SiOCH, modeled as methylated amorphous SiO$_{2}$ with 2.8 Si-CH$_{3}$ and 1.4 OH per nm², reaction benzaldehyde → C7H6O(CH3)* (in which the surface's Si-C bond parts, with what it took from the surface in brackets), 1.45 nm² cell | r2SCAN+rVV10 (remark: one patch of a glass that a learned potential made; the slab may have a lower form) | Bader charge of the reacting Si atom at the transition state: 3.21 e | Bader charge of the reacting O atom at the transition state: -1.37 e
β-Si$_{3}$N$_{4}$(0001) slab capped with 6.0 NH$_{2}$/nm² and 6.0 NH/nm², etch step (*N)2(*NH)SiCl + HF(g) → (*N)2SiClF···*NH2 (HF adding across the Si-N back bond (to *NH)), 1.50 nm² cell | r2SCAN+rVV10 (remark: charges from the smooth valence density) | Bader charge of the reacting Si atom at the transition state: 3.04 e | Bader charge of the reacting N atom at the transition state: -1.91 e | Bader charge of the reacting F atom at the transition state: -0.82 e | Bader charge of the reacting H atom at the transition state: 0.57 e